| Crystal | Space group | Functional | Result |
|---|---|---|---|
| Ba2MnTe3 | Pnma, no. 62 | r2SCAN+rVV10 | abs(m_spin) on Mn (SOC) 4.30 Bohr magnetons |
| Fe2Rh4InAl | P4/mmm, no. 123 | r2SCAN | enthalpy of formation -0.54 eV/atom |
| La4GaTeS2 | P2/m, no. 10 | r2SCAN+rVV10 | bare Drude plasma energy 2.68 eV; minimum unscreened plasma energy over polarizations 2.38 eV; energy of the lowest-lying plasmon 11.11 eV; plasmonic quality factor −ε1/ε2 at 633 nm 0.02; solar absorptivity of the opaque material 56 %; luminous transmittance of a 10 nm thick film 56 % |
| Ni2Ge(BO3)2 | R-3, no. 148 | r2SCAN+U+rVV10 | total magnetic moment per atom 0.00 Bohr magnetons per atom |
| Ru5Rh | Cm | r2SCAN | nearest-neighbour Ru–Ru distance 2.62 Å; minimum Ru–Rh interatomic distance 2.64 Å |
| NaBaAsF6 | P312 | r2SCAN | F 2p electron count per atom (filled states) 5.7; centre of gravity of the occupied F 2p states with respect to the top of the valence band -3.54 eV |
| FeIr | Pnma, no. 62 | r2SCAN | max. atomic-sphere spin moment ms 3.02 Bohr magnetons; E(best non-AM order) − E(best AM order) -143 meV per magnetic atom |
| La5Ag4Au | P4/mmm, no. 123 | r2SCAN | reflectance at 450 nm 46 %; reflectance at 550 nm 58 %; reflectance at 633 nm 51 %; reflectance at 650 nm 52 % |
| NaBaPS4 | P21/m | r2SCAN+rVV10 | atomic volume 26.3 Å³/atom |
| CuCdPdO4 | Imma | r2SCAN shifted to the HSE06 gap | index of refraction along a at a wavelength of 589 nm 2.67; refractive index n along [010] at λ = 589 nm 2.79; refractive index nc at 589 nm 2.73 |
| CaZn3V4O12 | P-1, no. 2 | r2SCAN+U | elastic stiffness constant C45 -5.9 GPa; elastic stiffness constant C46 -7.4 GPa; elastic stiffness constant C56 16.0 GPa |
| Ba2CuAu3 | Fmmm | r2SCAN | total DOS at the Fermi energy calculated with SOC 0.37 per eV per atom |
| CaSnSe3 | R-3, no. 148 | r2SCAN+rVV10 shifted to the HSE06 gap | calculated blueshift of the absorption onset from the bandgap 0.23 eV; optical absorption edge at 10 μm⁻¹ (direct transitions only) 2.17 eV; direct absorption coefficient at 589 nm 6.6 per μm; maximum theoretical PV efficiency for a 0.5-micrometer-thick absorber (direct absorption only) 21.9 % |
| ZrTi2PdN | P4/mmm, no. 123 | r2SCAN | volume-normalised absorption cross-section of a small spherical particle in water over 400–700 nm 17 μm²/μm³; volume-normalised absorption cross-section of a small spherical particle in water over 700–1350 nm 5.2 μm²/μm³ |
| Cu10Mn2Fe3Sn5S20 | I222 | r2SCAN | hole mass along the a-axis 2.8 mₑ; m*h,∥c 7.8 mₑ; hole effective mass along b 12 mₑ |
| Ta2Fe3Al | P63/mmc, no. 194 | r2SCAN | abs(m_spin) on Ta (SOC) 0.21 Bohr magnetons; abs(m_spin) on Fe (SOC) 2.17 Bohr magnetons |